Relaxed structures from a DFT study of Y on B's site at the coherent twin boundary on (111) in BP (F-43m); a rotation twin

They can include metastable forms, forms that only their symmetry keeps from distorting, and reference structures, such as a clean host or a free molecule. Many lattices were held, and may come from another functional. Learned potentials proposed many of the starting structures, and made any amorphous part.

A periodic cell with the fault and a point defect at one site (167 B, 168 P and 1 Y atoms), relaxed in r2SCAN:
336
Lattice="9.6139 -5.5506 0 0 11.1011 0 0 0 36.678" pbc="T T T"
P 4.815 -2.773 1.918
P 8.019 -2.77 1.919
P 0.008 0.004 1.92
P 3.212 0.003 1.92
P 6.415 0.006 1.913
P 1.609 2.779 1.92
P 4.816 2.78 1.916
P 8.023 2.781 1.917
P 0.006 5.556 1.917
P 3.213 5.552 1.912
P 6.421 5.557 1.916
P 1.61 8.329 1.92
B 6.419 -3.695 2.572
B 1.61 -0.921 2.574
B 4.816 -0.923 2.567
B 8.014 -0.917 2.565
B 0.008 1.853 2.573
B 3.214 1.854 2.569
B 6.422 1.858 2.563
B 1.61 4.632 2.567
B 4.821 4.633 2.562
B 8.021 4.63 2.573
B 0.009 7.405 2.573
B 3.213 7.398 2.565
P 6.422 -3.693 4.533
P 1.612 -0.921 4.535
P 4.819 -0.924 4.525
P 8.012 -0.912 4.522
P 0.009 1.854 4.534
P 3.22 1.857 4.527
P 6.428 1.86 4.519
P 1.611 4.634 4.525
P 4.828 4.636 4.518
P 8.025 4.632 4.535
P 0.013 7.407 4.535
P 3.216 7.393 4.521
B 8.021 -4.62 5.192
B 6.419 -1.844 5.191
B 9.608 -1.837 5.159
B 1.619 0.934 5.192
B 4.833 0.935 5.16
B 8.023 0.935 5.184
B 3.23 3.716 5.155
B 6.423 3.707 5.184
B 1.613 6.479 5.193
B 4.824 6.481 5.182
B 3.216 9.235 5.16
B 0.011 9.255 5.192
P 9.598 -1.827 7.104
P 4.845 0.926 7.107
P 8.024 0.94 7.149
P 3.234 3.727 7.1
P 6.425 3.707 7.149
P 4.83 6.48 7.146
P 3.225 9.218 7.106
P 8.024 -4.626 7.154
P 6.422 -1.846 7.159
P 1.613 0.918 7.162
P 1.612 6.479 7.162
P 0.008 9.258 7.155
B 3.265 -0.037 7.705
B 1.613 2.823 7.708
B 4.825 -2.785 7.816
B 8.024 -2.774 7.808
B 6.434 0.009 7.81
B 9.611 0.014 7.82
B 4.814 2.775 7.781
B 8.021 2.784 7.817
B 9.612 5.546 7.816
B 3.23 5.568 7.809
B 6.422 5.552 7.817
B 1.613 8.333 7.809
P 1.56 3.556 9.471
P 3.618 -0.327 9.566
P 8.014 -2.776 9.799
P 0.01 0.016 9.799
P 6.476 0.02 9.805
P 9.572 0.067 9.824
P 4.817 2.782 9.764
P 8.017 2.799 9.811
P 6.424 5.546 9.81
P 3.261 5.629 9.804
P 1.602 8.331 9.801
P 4.854 8.272 9.817
B 4.881 0.895 10.438
B 3.251 3.821 10.443
B 8.02 -4.63 10.469
B 6.424 -1.842 10.466
B 9.542 -1.771 10.483
B 8.017 0.984 10.48
B 6.417 3.706 10.467
B 1.604 6.493 10.469
B 4.865 6.475 10.479
B 3.247 9.135 10.477
B 0.006 9.274 10.47
Y 2.223 1.432 10.564
P 6.402 -1.861 12.432
P 9.597 -1.855 12.447
P 4.783 0.898 12.431
P 7.993 0.925 12.439
P 3.172 3.706 12.435
P 6.394 3.692 12.431
P 9.597 3.686 12.44
P 1.586 6.48 12.433
P 4.8 6.467 12.439
P 7.988 6.471 12.441
P 3.194 9.233 12.443
P 1.492 0.857 12.84
B 4.793 -0.946 13.093
B 7.992 -0.928 13.098
B 6.384 1.846 13.092
B 9.592 1.843 13.101
B 1.577 4.629 13.095
B 4.796 4.612 13.092
B 7.996 4.618 13.094
B 3.192 7.387 13.101
B 6.392 7.392 13.103
B 9.524 -3.679 13.195
B 3.178 1.836 13.153
B 1.579 10.083 13.187
P 9.549 -3.686 15.126
P 4.789 -0.937 15.061
P 7.989 -0.932 15.068
P 6.384 1.842 15.062
P 9.595 1.838 15.069
P 3.199 1.851 15.093
P 1.582 4.619 15.063
P 4.788 4.612 15.063
P 7.991 4.615 15.061
P 3.186 7.386 15.069
P 6.388 7.395 15.07
P 1.583 10.115 15.121
B 3.187 -0.017 15.724
B 6.387 -0.007 15.716
B 9.592 -0.01 15.719
B 1.576 2.771 15.726
B 4.795 2.771 15.739
B 7.991 2.765 15.714
B 3.187 5.538 15.717
B 6.39 5.542 15.715
B 9.589 5.536 15.731
B 4.785 8.315 15.719
B 7.965 -2.769 15.763
B 1.583 8.285 15.761
P 7.978 -2.775 17.706
P 3.188 -0.01 17.685
P 6.389 -0.008 17.681
P 9.595 -0.011 17.683
P 1.583 2.769 17.686
P 4.794 2.77 17.693
P 7.992 2.766 17.679
P 3.186 5.539 17.682
P 6.39 5.541 17.68
P 9.592 5.539 17.688
P 1.584 8.299 17.705
P 4.787 8.318 17.683
B 6.381 -1.853 18.349
B 9.592 -1.858 18.34
B 1.583 0.916 18.334
B 4.789 0.917 18.338
B 7.992 0.916 18.333
B 3.187 3.692 18.339
B 6.394 3.693 18.34
B 9.594 3.687 18.339
B 1.584 6.456 18.348
B 4.788 6.466 18.333
B 7.989 6.468 18.339
B 3.186 9.239 18.34
P 6.387 -1.855 20.303
P 9.597 -1.857 20.299
P 1.586 0.917 20.295
P 4.791 0.917 20.298
P 7.995 0.917 20.294
P 3.188 3.693 20.298
P 6.395 3.694 20.298
P 9.596 3.691 20.298
P 1.586 6.461 20.303
P 4.791 6.467 20.294
P 7.993 6.467 20.298
P 3.189 9.243 20.298
B 9.597 -3.708 20.947
B 7.994 -0.932 20.949
B 3.189 1.842 20.948
B 6.394 1.843 20.948
B 9.598 1.84 20.949
B 4.792 4.618 20.948
B 3.189 7.391 20.949
B 6.392 7.394 20.949
B 1.586 10.168 20.947
B 4.788 -0.931 20.954
B 1.586 4.615 20.954
B 7.996 4.618 20.951
P 9.601 -3.707 22.907
P 4.792 -0.931 22.911
P 7.998 -0.931 22.908
P 3.191 1.843 22.908
P 6.396 1.844 22.907
P 9.6 1.843 22.908
P 1.589 4.617 22.911
P 4.794 4.619 22.907
P 7.998 4.619 22.909
P 3.192 7.394 22.908
P 6.395 7.394 22.908
P 1.589 10.169 22.907
B 7.998 -2.782 23.559
B 3.191 -0.006 23.561
B 6.396 -0.006 23.56
B 9.601 -0.007 23.56
B 1.589 2.768 23.561
B 4.794 2.769 23.559
B 7.999 2.769 23.56
B 3.192 5.544 23.56
B 6.396 5.544 23.56
B 9.601 5.544 23.56
B 1.589 8.319 23.559
B 4.794 8.319 23.56
P 8.002 -2.781 25.517
P 3.194 -0.005 25.518
P 6.399 -0.005 25.517
P 9.604 -0.005 25.517
P 1.592 2.769 25.518
P 4.797 2.77 25.517
P 8.002 2.77 25.517
P 3.195 5.545 25.517
P 6.399 5.545 25.517
P 9.604 5.545 25.517
P 1.592 8.321 25.517
P 4.797 8.32 25.517
B 6.4 -1.855 26.17
B 9.604 -1.855 26.17
B 1.593 0.92 26.171
B 4.797 0.92 26.17
B 8.002 0.92 26.17
B 3.195 3.695 26.17
B 6.4 3.695 26.17
B 9.604 3.695 26.17
B 1.593 6.471 26.17
B 4.797 6.471 26.17
B 8.002 6.471 26.17
B 3.195 9.246 26.17
P 6.403 -1.854 28.152
P 9.608 -1.854 28.152
P 1.596 0.922 28.153
P 4.801 0.922 28.152
P 8.005 0.922 28.152
P 3.199 3.697 28.152
P 6.403 3.697 28.152
P 9.608 3.697 28.152
P 1.596 6.472 28.152
P 4.801 6.472 28.152
P 8.005 6.472 28.152
P 3.198 9.247 28.152
B 8.006 -2.778 28.809
B 3.199 -0.003 28.809
B 6.404 -0.003 28.809
B 9.608 -0.003 28.809
B 1.597 2.772 28.809
B 4.801 2.772 28.809
B 8.006 2.772 28.809
B 3.199 5.548 28.809
B 6.404 5.548 28.809
B 9.608 5.548 28.809
B 1.597 8.323 28.809
B 4.802 8.323 28.809
P 8.009 -2.777 30.765
P 3.202 -0.002 30.765
P 6.406 -0.001 30.765
P 9.611 -0.001 30.765
P 1.6 2.774 30.764
P 4.804 2.774 30.765
P 8.009 2.774 30.765
P 3.202 5.549 30.765
P 6.407 5.549 30.765
P 9.611 5.549 30.765
P 1.6 8.324 30.765
P 4.804 8.324 30.765
B 9.612 -3.701 31.416
B 4.805 -0.926 31.416
B 8.01 -0.926 31.416
B 3.203 1.849 31.416
B 6.407 1.849 31.416
B 9.612 1.849 31.416
B 1.6 4.624 31.416
B 4.805 4.624 31.416
B 8.01 4.625 31.416
B 3.203 7.4 31.416
B 6.407 7.4 31.416
B 1.601 10.175 31.416
P 6.41 -3.7 33.375
P 1.603 -0.924 33.375
P 4.808 -0.925 33.375
P 8.012 -0.924 33.375
P 0.001 1.851 33.375
P 3.205 1.85 33.374
P 6.41 1.851 33.375
P 1.603 4.626 33.375
P 4.808 4.626 33.375
P 8.013 4.626 33.375
P 0.001 7.402 33.374
P 3.205 7.401 33.375
B 8.014 -4.624 34.026
B 3.206 -1.849 34.027
B 6.411 -1.849 34.026
B 1.604 0.926 34.027
B 4.808 0.926 34.026
B 8.013 0.926 34.026
B 0.002 3.701 34.027
B 3.206 3.701 34.025
B 6.411 3.702 34.026
B 1.604 6.477 34.026
B 4.809 6.476 34.026
B 0.002 9.252 34.026
P 8.017 -4.622 35.985
P 3.209 -1.848 35.986
P 6.413 -1.848 35.985
P 1.606 0.927 35.986
P 4.81 0.928 35.984
P 8.016 0.928 35.984
P 0.004 3.703 35.986
P 3.208 3.702 35.984
P 6.414 3.703 35.985
P 1.606 6.478 35.985
P 4.812 6.478 35.984
P 0.005 9.254 35.985
B 4.812 -2.773 36.637
B 8.017 -2.772 36.638
B 0.005 0.003 36.638
B 3.209 0.002 36.638
B 6.413 0.004 36.634
B 1.607 2.778 36.638
B 4.812 2.778 36.636
B 8.018 2.779 36.636
B 0.004 5.554 36.637
B 3.21 5.552 36.633
B 6.416 5.555 36.636
B 1.607 8.328 36.638

A periodic cell with the fault and a point defect at one site (167 B, 168 P and 1 Y atoms), relaxed in r2SCAN:
336
Lattice="9.6139 -5.5506 0 0 11.1011 0 0 0 36.678" pbc="T T T"
P 7.972 -2.73 1.829
P 4.849 2.821 1.828
P 9.612 -5.535 1.904
P 4.801 -2.752 1.917
P 3.21 0.016 1.904
P 6.408 0.027 1.91
P 9.613 0.029 1.914
P 1.604 2.801 1.899
P 8.021 2.798 1.917
P 3.209 5.58 1.915
P 6.414 5.577 1.91
P 1.604 8.359 1.913
B 9.555 -3.659 2.44
B 3.266 1.892 2.439
B 6.399 -3.677 2.567
B 1.604 -0.899 2.583
B 4.81 -0.903 2.577
B 8.006 -0.897 2.558
B 6.422 1.874 2.567
B 1.604 4.647 2.558
B 8.012 4.647 2.577
B 4.815 4.654 2.558
B 0.01 7.428 2.579
B 3.197 7.428 2.58
P 9.089 -3.496 4.287
P 3.732 2.056 4.286
P 4.807 -0.925 4.549
P 7.982 -0.861 4.538
P 1.603 4.636 4.518
P 8.013 4.626 4.549
P 4.838 4.689 4.538
P 1.603 -0.871 4.555
P 6.482 1.861 4.555
P 0.019 7.421 4.552
P 3.187 7.422 4.553
P 6.338 7.412 4.555
B 3.189 -1.829 5.213
B 6.404 -1.841 5.208
B 9.534 -1.791 5.173
B 4.935 0.9 5.22
B 8.052 0.962 5.201
B 6.416 3.71 5.208
B 3.286 3.76 5.173
B 1.603 6.484 5.21
B 4.768 6.513 5.201
B 7.885 6.451 5.22
B 0.017 9.272 5.213
Y 1.604 1.75 5.39
P 6.4 -1.87 7.177
P 9.598 -1.894 7.182
P 4.812 0.901 7.193
P 8.018 0.902 7.169
P 3.221 3.657 7.182
P 6.418 3.681 7.177
P 9.609 3.673 7.19
P 1.602 6.454 7.175
P 4.801 6.453 7.169
P 8.006 6.452 7.193
P 3.209 9.223 7.19
P 1.602 0.76 7.581
B 7.997 -2.805 7.845
B 6.417 -0.024 7.841
B 4.823 2.746 7.845
B 8.016 2.742 7.842
B 0.007 5.521 7.831
B 3.198 5.522 7.831
B 6.402 5.527 7.841
B 1.602 8.302 7.847
B 4.803 8.293 7.843
B 1.603 2.718 7.919
B 3.269 -0.077 7.953
B 9.55 5.474 7.953
P 8.011 -2.807 9.837
P 6.417 -0.029 9.834
P 4.808 2.743 9.837
P 8.01 2.742 9.834
P 0.002 5.521 9.827
P 3.203 5.521 9.827
P 6.402 5.521 9.834
P 1.602 8.301 9.839
P 4.809 8.293 9.834
P 3.245 -0.052 9.913
P 1.603 2.754 9.88
P 9.574 5.498 9.913
B 6.41 -1.88 10.493
B 9.609 -1.874 10.504
B 1.602 0.884 10.525
B 4.829 0.899 10.524
B 8.015 0.894 10.491
B 3.211 3.676 10.504
B 6.409 3.67 10.493
B 9.606 3.652 10.525
B 1.603 6.448 10.489
B 4.804 6.445 10.491
B 7.99 6.449 10.524
B 3.213 9.202 10.525
P 6.409 -1.877 12.455
P 9.611 -1.875 12.46
P 1.603 0.895 12.475
P 4.82 0.903 12.472
P 8.015 0.897 12.454
P 3.21 3.675 12.461
P 6.411 3.674 12.454
P 1.603 6.446 12.453
P 4.805 6.447 12.454
P 8.001 6.454 12.472
P -0.001 9.212 12.473
P 3.207 9.212 12.473
B 9.611 -3.726 13.114
B 4.81 -0.952 13.113
B 8.01 -0.951 13.11
B 3.209 1.825 13.114
B 6.418 1.827 13.116
B 1.603 4.599 13.107
B 4.811 4.6 13.11
B 8.011 4.598 13.112
B 0.002 7.366 13.116
B 3.205 7.367 13.116
B 6.403 7.377 13.116
B 1.603 10.142 13.118
P 4.81 -0.948 15.071
P 8.012 -0.948 15.069
P 0 1.829 15.071
P 3.208 1.829 15.071
P 6.416 1.829 15.072
P 1.605 4.602 15.068
P 4.81 4.603 15.069
P 8.012 4.602 15.071
P 0.003 7.373 15.073
P 3.206 7.373 15.073
P 6.406 7.38 15.072
P 1.604 10.15 15.073
B 8.011 -2.797 15.721
B 3.207 -0.022 15.721
B 6.412 -0.021 15.722
B 1.604 2.753 15.72
B 4.811 2.754 15.721
B 8.016 2.753 15.724
B 0.002 5.526 15.722
B 3.207 5.526 15.722
B 6.411 5.529 15.722
B 1.604 8.301 15.723
B 4.806 8.304 15.724
B 0.001 11.079 15.721
P 8.013 -2.793 17.679
P 3.207 -0.018 17.679
P 6.412 -0.017 17.68
P 1.605 2.758 17.679
P 4.81 2.758 17.68
P 8.015 2.758 17.681
P 0.003 5.531 17.68
P 3.207 5.531 17.68
P 6.411 5.533 17.679
P 1.605 8.307 17.68
P 4.808 8.308 17.681
P 0.002 11.083 17.679
B 6.411 -1.867 18.331
B 1.604 0.908 18.329
B 4.809 0.908 18.33
B 8.014 0.908 18.331
B 0.002 3.683 18.33
B 3.207 3.683 18.331
B 6.412 3.684 18.331
B 1.605 6.458 18.331
B 4.809 6.459 18.33
B 8.013 6.459 18.33
B 0.003 9.234 18.331
B 3.206 9.234 18.331
P 6.411 -1.862 20.288
P 1.604 0.913 20.288
P 4.809 0.914 20.288
P 8.014 0.913 20.288
P 0.002 3.688 20.288
P 3.207 3.688 20.288
P 6.411 3.689 20.288
P 1.604 6.463 20.288
P 4.809 6.464 20.288
P 8.013 6.464 20.288
P 0.002 9.239 20.288
P 3.206 9.24 20.289
B 4.809 -0.936 20.939
B 8.013 -0.936 20.939
B 0.002 1.839 20.939
B 3.206 1.839 20.939
B 6.411 1.839 20.939
B 1.604 4.614 20.939
B 4.808 4.615 20.939
B 8.013 4.614 20.939
B 0.002 7.39 20.939
B 3.206 7.39 20.939
B 6.411 7.39 20.939
B 1.604 10.165 20.939
P 4.809 -0.93 22.897
P 8.013 -0.931 22.897
P 0.001 1.844 22.896
P 3.206 1.844 22.896
P 6.411 1.845 22.897
P 1.604 4.619 22.896
P 4.808 4.62 22.897
P 8.013 4.62 22.896
P 0.002 7.395 22.896
P 3.206 7.395 22.897
P 6.411 7.395 22.896
P 1.604 10.17 22.897
B 8.013 -2.78 23.547
B 3.206 -0.005 23.547
B 6.411 -0.004 23.547
B 1.603 2.771 23.547
B 4.808 2.771 23.547
B 8.013 2.771 23.547
B 0.002 5.546 23.547
B 3.206 5.546 23.547
B 6.41 5.546 23.547
B 1.604 8.321 23.547
B 4.808 8.322 23.547
B 0.001 11.096 23.547
P 4.809 -2.775 25.504
P 8.014 -2.774 25.504
P 0.002 0.001 25.503
P 3.206 0.001 25.504
P 6.411 0.001 25.504
P 1.604 2.776 25.503
P 4.809 2.776 25.504
P 8.014 2.776 25.503
P 0.002 5.551 25.503
P 3.207 5.551 25.504
P 6.411 5.551 25.504
P 1.604 8.326 25.504
B 8.013 -4.623 26.156
B 3.206 -1.849 26.156
B 6.411 -1.848 26.156
B 1.604 0.927 26.155
B 4.809 0.927 26.156
B 8.014 0.927 26.155
B 0.002 3.702 26.156
B 3.207 3.702 26.156
B 6.411 3.702 26.156
B 1.604 6.477 26.156
B 4.809 6.477 26.156
B 0.002 9.253 26.156
P 8.014 -4.617 28.137
P 3.207 -1.842 28.137
P 6.412 -1.842 28.137
P 1.605 0.934 28.135
P 4.809 0.933 28.137
P 8.014 0.933 28.136
P 0.002 3.709 28.137
P 3.207 3.709 28.137
P 6.412 3.709 28.137
P 1.605 6.484 28.137
P 4.809 6.484 28.137
P 0.003 9.259 28.137
B 4.809 -2.766 28.793
B 8.014 -2.766 28.794
B 0.004 0.011 28.792
B 3.206 0.01 28.792
B 6.412 0.009 28.793
B 1.605 2.785 28.793
B 4.81 2.785 28.794
B 8.015 2.784 28.792
B 0.002 5.56 28.793
B 3.207 5.56 28.793
B 6.412 5.56 28.792
B 1.605 8.335 28.794
P 4.808 -2.761 30.747
P 8.014 -2.761 30.75
P 0.005 0.016 30.746
P 3.205 0.016 30.746
P 6.411 0.015 30.747
P 1.605 2.791 30.749
P 4.81 2.79 30.75
P 8.015 2.79 30.747
P 0.002 5.566 30.748
P 3.207 5.566 30.748
P 6.413 5.565 30.747
P 1.605 8.34 30.75
B 6.411 -3.685 31.399
B 1.605 -0.909 31.4
B 4.806 -0.908 31.393
B 8.014 -0.909 31.399
B 0.004 1.866 31.4
B 3.207 1.866 31.4
B 6.413 1.866 31.398
B 1.605 4.642 31.398
B 4.81 4.642 31.399
B 8.019 4.643 31.393
B 0.002 7.416 31.4
B 3.207 7.416 31.4
P 4.803 -0.902 33.347
P 8.021 4.649 33.346
P 6.41 -3.679 33.356
P 1.605 -0.905 33.359
P 8.011 -0.903 33.357
P 0.004 1.872 33.359
P 3.207 1.872 33.359
P 6.414 1.872 33.356
P 1.605 4.648 33.355
P 4.813 4.648 33.357
P 0.002 7.42 33.359
P 3.207 7.42 33.36
B 8.014 -4.604 34.005
B 3.207 -1.83 34.009
B 6.399 -1.823 33.994
B 1.605 0.946 34.013
B 4.81 0.946 34.005
B 8.014 0.947 34.012
B 0.003 3.725 34.007
B 3.207 3.725 34.007
B 6.425 3.729 33.994
B 1.605 6.496 34.012
B 4.809 6.497 34.013
B 0.004 9.271 34.009
P 6.39 -1.814 35.945
P 6.433 3.736 35.944
P 8.01 -4.595 35.962
P 3.205 -1.828 35.969
P 9.61 -1.821 35.964
P 1.605 0.947 35.975
P 4.813 0.956 35.962
P 8.013 0.95 35.974
P 3.213 3.73 35.964
P 1.604 6.501 35.973
P 4.81 6.501 35.975
P 0.004 9.274 35.969
B 9.611 -5.528 36.622
B 4.804 -2.749 36.626
B 7.979 -2.73 36.572
B 3.212 0.022 36.622
B 6.407 0.028 36.622
B 1.604 2.802 36.616
B 4.844 2.821 36.571
B 8.019 2.801 36.626
B 0.002 5.577 36.628
B 3.207 5.577 36.628
B 6.416 5.578 36.622
B 1.605 8.349 36.627

A periodic cell with the fault and a point defect at one site (167 B, 168 P and 1 Y atoms), relaxed in r2SCAN:
336
Lattice="9.6139 -5.5506 0 0 11.1011 0 0 0 36.678" pbc="T T T"
P 7.955 -2.762 1.83
P 1.587 8.269 1.83
P 3.196 -0.01 1.906
P 6.388 -0.004 1.918
P 9.596 -0.015 1.912
P 1.59 2.771 1.906
P 4.781 2.759 1.915
P 7.991 2.759 1.916
P 3.192 5.533 1.918
P 6.386 5.539 1.916
P 9.595 5.538 1.901
P 4.786 8.316 1.912
B 9.551 -3.668 2.441
B 1.599 10.104 2.441
B 4.793 -0.936 2.579
B 7.989 -0.926 2.568
B 3.185 1.838 2.585
B 6.385 1.845 2.581
B 9.596 1.831 2.559
B 1.587 4.617 2.579
B 4.791 4.605 2.581
B 7.997 4.616 2.559
B 3.193 7.38 2.568
B 6.385 7.393 2.559
P 9.176 -3.347 4.288
P 1.691 9.619 4.287
P 9.577 1.792 4.539
P 8.006 4.621 4.519
P 6.342 7.396 4.539
P 4.81 -0.925 4.551
P 7.969 -0.867 4.556
P 3.161 1.824 4.556
P 6.385 1.856 4.554
P 1.606 4.626 4.551
P 4.802 4.599 4.554
P 3.235 7.333 4.556
B 6.402 -1.849 5.209
B 9.575 -1.727 5.222
B 4.784 0.93 5.214
B 7.963 0.941 5.203
B 9.606 3.601 5.174
B 3.198 3.676 5.214
B 6.405 3.696 5.212
B 4.798 6.423 5.203
B 1.601 6.467 5.209
B 7.922 6.517 5.174
B 3.293 9.154 5.222
Y 0.891 0.513 5.393
P 8.044 -4.589 7.183
P 3.23 -1.842 7.194
P 6.424 -1.832 7.178
P 4.836 0.935 7.192
P 8.031 0.942 7.171
P 0.02 3.718 7.194
P 3.229 3.719 7.192
P 6.431 3.712 7.177
P 1.627 6.478 7.178
P 4.832 6.482 7.171
P 0.049 9.259 7.183
P 1.748 1.008 7.583
B 4.833 -2.769 7.842
B 8.032 -2.747 7.847
B 6.438 0.021 7.844
B 4.83 2.788 7.849
B 8.036 2.796 7.833
B 0.019 5.569 7.842
B 3.238 5.564 7.844
B 6.44 5.56 7.833
B 1.638 8.328 7.846
B 0.053 0.029 7.92
B 3.306 -0.017 7.954
B 1.639 2.87 7.955
P 4.837 -2.766 9.835
P 8.04 -2.758 9.839
P 6.44 0.016 9.836
P 4.83 2.788 9.841
P 8.038 2.792 9.828
P 0.024 5.572 9.835
P 3.234 5.569 9.836
P 6.437 5.564 9.828
P 1.632 8.341 9.838
P 0.02 0.011 9.882
P 3.272 -0.008 9.914
P 1.63 2.836 9.914
B 8.031 -4.608 10.505
B 3.239 -1.855 10.525
B 6.437 -1.836 10.494
B 1.639 0.946 10.527
B 4.854 0.943 10.527
B 8.038 0.943 10.492
B 0.013 3.732 10.526
B 3.244 3.732 10.527
B 6.435 3.714 10.491
B 1.629 6.492 10.494
B 4.837 6.489 10.492
B 0.025 9.258 10.505
P 8.032 -4.609 12.462
P 3.23 -1.849 12.473
P 6.433 -1.836 12.456
P 1.629 0.94 12.476
P 4.842 0.943 12.474
P 8.036 0.941 12.456
P 0.014 3.722 12.474
P 3.239 3.721 12.474
P 6.435 3.715 12.455
P 1.627 6.488 12.456
P 4.834 6.488 12.456
P 0.025 9.26 12.462
B 6.431 -3.685 13.112
B 1.627 -0.916 13.115
B 4.832 -0.913 13.114
B 8.029 -0.907 13.117
B 0.02 1.866 13.115
B 3.234 1.867 13.119
B 6.439 1.868 13.118
B 1.625 4.641 13.114
B 4.837 4.642 13.118
B 8.035 4.639 13.109
B 0.024 7.411 13.112
B 3.229 7.406 13.117
P 6.428 -3.689 15.071
P 1.622 -0.916 15.073
P 4.827 -0.915 15.072
P 8.027 -0.911 15.074
P 0.018 1.862 15.073
P 3.226 1.862 15.075
P 6.433 1.864 15.074
P 1.622 4.638 15.072
P 4.831 4.638 15.074
P 8.031 4.637 15.069
P 0.02 7.41 15.071
P 3.225 7.407 15.074
B 4.825 -2.766 15.723
B 8.028 -2.763 15.723
B 0.018 0.01 15.722
B 3.224 0.01 15.722
B 6.427 0.012 15.725
B 1.621 2.786 15.722
B 4.828 2.787 15.725
B 8.032 2.787 15.724
B 0.018 5.561 15.723
B 3.224 5.559 15.725
B 6.43 5.562 15.724
B 1.621 8.334 15.723
P 4.821 -2.768 17.681
P 8.025 -2.767 17.681
P 0.014 0.008 17.68
P 3.219 0.008 17.681
P 6.423 0.009 17.682
P 1.616 2.784 17.681
P 4.822 2.784 17.682
P 8.027 2.784 17.681
P 0.014 5.559 17.681
P 3.219 5.557 17.682
P 6.425 5.559 17.681
P 1.617 8.333 17.681
B 8.025 -4.617 18.332
B 3.218 -1.843 18.332
B 6.422 -1.842 18.332
B 1.616 0.932 18.331
B 4.82 0.933 18.333
B 8.025 0.933 18.332
B 0.013 3.708 18.332
B 3.218 3.707 18.333
B 6.424 3.708 18.332
B 1.616 6.482 18.332
B 4.821 6.483 18.332
B 0.014 9.258 18.332
P 8.021 -4.62 20.29
P 3.214 -1.845 20.289
P 6.418 -1.845 20.29
P 1.612 0.93 20.289
P 4.816 0.93 20.29
P 8.021 0.93 20.29
P 0.009 3.705 20.289
P 3.214 3.705 20.29
P 6.419 3.706 20.29
P 1.612 6.48 20.29
P 4.816 6.48 20.29
P 0.01 9.256 20.29
B 6.418 -3.696 20.94
B 1.611 -0.921 20.94
B 4.815 -0.921 20.94
B 8.02 -0.921 20.94
B 0.008 1.855 20.94
B 3.213 1.854 20.941
B 6.418 1.855 20.94
B 1.61 4.63 20.94
B 4.815 4.63 20.94
B 8.02 4.63 20.94
B 0.008 7.405 20.94
B 3.213 7.405 20.94
P 6.413 -3.699 22.898
P 1.606 -0.923 22.898
P 4.811 -0.923 22.898
P 8.015 -0.923 22.898
P 0.004 1.852 22.898
P 3.208 1.852 22.898
P 6.413 1.852 22.898
P 1.606 4.627 22.898
P 4.811 4.627 22.898
P 8.016 4.627 22.898
P 0.004 7.403 22.898
P 3.209 7.403 22.898
B 4.81 -2.774 23.549
B 8.015 -2.774 23.549
B 0.003 0.001 23.548
B 3.208 0.001 23.549
B 6.412 0.001 23.549
B 1.605 2.777 23.549
B 4.81 2.777 23.549
B 8.015 2.777 23.549
B 0.003 5.552 23.549
B 3.208 5.552 23.549
B 6.412 5.552 23.549
B 1.605 8.327 23.549
P 8.011 -2.776 25.505
P 3.204 -0.001 25.505
P 6.408 -0.001 25.505
P 1.601 2.774 25.505
P 4.806 2.774 25.505
P 8.011 2.774 25.505
P -0.001 5.55 25.505
P 3.204 5.549 25.505
P 6.408 5.549 25.505
P 9.613 5.549 25.505
P 1.601 8.325 25.505
P 4.806 8.325 25.505
B 6.407 -1.852 26.157
B 9.612 -1.852 26.157
B 1.6 0.923 26.156
B 4.805 0.924 26.157
B 8.01 0.923 26.157
B 3.203 3.699 26.157
B 6.407 3.699 26.158
B 9.612 3.699 26.158
B 1.601 6.474 26.157
B 4.805 6.474 26.157
B 8.01 6.474 26.157
B 3.203 9.249 26.157
P 6.403 -1.854 28.139
P 9.607 -1.855 28.138
P 1.595 0.92 28.136
P 4.8 0.921 28.139
P 8.005 0.921 28.138
P 3.198 3.695 28.139
P 6.403 3.696 28.139
P 9.607 3.696 28.139
P 1.596 6.471 28.139
P 4.8 6.471 28.138
P 8.005 6.471 28.139
P 3.198 9.247 28.139
B 8.004 -2.78 28.795
B 3.196 -0.004 28.793
B 6.402 -0.004 28.794
B 9.607 -0.005 28.794
B 1.595 2.769 28.793
B 4.8 2.77 28.795
B 8.004 2.77 28.795
B 3.198 5.545 28.794
B 6.402 5.546 28.794
B 9.607 5.546 28.795
B 1.595 8.321 28.795
B 4.8 8.321 28.794
P 3.191 -0.006 30.747
P 6.397 -0.006 30.749
P 9.603 -0.008 30.748
P 1.591 2.766 30.747
P 8 2.768 30.75
P 3.194 5.542 30.749
P 6.398 5.543 30.749
P 4.795 8.319 30.749
P 8 -2.782 30.751
P 4.796 2.768 30.751
P 9.602 5.543 30.75
P 1.591 8.318 30.751
B 9.602 -3.709 31.402
B 4.792 -0.93 31.394
B 7.999 -0.932 31.4
B 3.193 1.842 31.401
B 6.398 1.843 31.402
B 9.602 1.841 31.4
B 1.591 4.613 31.394
B 4.796 4.618 31.402
B 7.999 4.617 31.4
B 3.194 7.392 31.4
B 6.396 7.393 31.4
B 1.59 10.169 31.402
P 4.786 -0.931 33.348
P 1.588 4.608 33.348
P 9.598 -3.711 33.361
P 7.994 -0.933 33.357
P 3.19 1.841 33.361
P 6.395 1.841 33.361
P 9.599 1.837 33.358
P 4.793 4.616 33.361
P 7.995 4.615 33.357
P 3.19 7.388 33.357
P 6.391 7.393 33.358
P 1.586 10.166 33.361
B 6.381 -1.852 33.996
B 9.598 -1.86 34.006
B 1.587 0.915 34.015
B 4.792 0.916 34.011
B 7.996 0.915 34.014
B 3.19 3.69 34.011
B 6.394 3.691 34.014
B 9.595 3.689 34.008
B 1.588 6.451 33.996
B 4.791 6.465 34.014
B 7.993 6.464 34.008
B 3.189 9.24 34.006
P 6.37 -1.849 35.946
P 1.585 6.44 35.946
P 9.589 -1.861 35.964
P 1.587 0.915 35.976
P 4.789 0.916 35.971
P 7.993 0.913 35.976
P 3.189 3.688 35.971
P 6.391 3.689 35.975
P 9.594 3.681 35.966
P 4.788 6.464 35.976
P 7.986 6.467 35.966
P 3.183 9.233 35.964
B 7.958 -2.768 36.573
B 3.191 -0.014 36.624
B 6.387 -0.007 36.627
B 9.596 -0.017 36.623
B 1.584 2.769 36.623
B 4.791 2.765 36.629
B 7.992 2.763 36.629
B 3.188 5.534 36.628
B 6.39 5.538 36.629
B 9.594 5.538 36.618
B 1.583 8.274 36.573
B 4.784 8.317 36.623
